Calculations on MgSnN2 in R-3m (pair: Mg Sn) with a learned potential, in random cells that it relaxed and DFT didn't yield a chemical ordering energy from an ML potential on its own optimized structures, without DFT reoptimization of 61 meV per atom.

With a learned potential, in random cells that it relaxed and DFT didn't, we obtain for NaTa3Ir3CuSnGeSb2 in R3m, no. 160 (pair: Ge Sn) a chemical ordering energy from an ML potential on its own optimized structures, without DFT reoptimization of -3 meV per atom.

With a learned potential, in random cells that it relaxed and DFT didn't, we obtain for TaReSi4 in P4/mmm, no. 123 (pair: Re Ta) a chemical ordering energy from an ML potential on its own optimized structures, without DFT reoptimization of -8 meV per atom.